compound; space group; system; functional; remark; top optical phonon [cm⁻¹]
orthorhombic TaNbMo₂; #47; -1% biaxial strain parallel to (010); MACE-MPA-0 (machine-learned potential); without LO-TO splitting; 238
La4PdO8; Cmmm; -; CHGNet 0.3.0+D3(BJ) (machine-learned potential); without LO-TO splitting; 671
tetragonal Pt₃PdIn₂; #123; -; DFT (PBEsol); without LO-TO splitting; 184
orthorhombic Y₂AlSi; #38; -; MACE-MPA-0 (machine-learned potential); without LO-TO splitting; 312
monoclinic WTi₄; #12; -; MACE-MPA-0 (machine-learned potential); without LO-TO splitting; 208
monoclinic PdAg₂Sn₄; #12; -; HSE06 hybrid DFT; without LO-TO splitting; 185
tetragonal CrRh₆Au; #123; -; r2SCAN meta-GGA; without LO-TO splitting; 248
tetragonal Ag₈Cd; #139; -; DFT (PBEsol); without LO-TO splitting; 153
hexagonal OsO₂F₄; #169; +1% biaxial strain parallel to (0001); HSE06+D3(BJ); without LO-TO splitting; 1072
monoclinic Zr₄Co₄AlIn; #12; -; MACE-MPA-0 (machine-learned potential); without LO-TO splitting; 336
Cd4Zn4Se7Te; Pmm2; -; Stillinger-Weber (force field); without LO-TO splitting; 312
rhombohedral ZnHfO₃; #148; -; PET-OMat-S (machine-learned potential); without LO-TO splitting; 641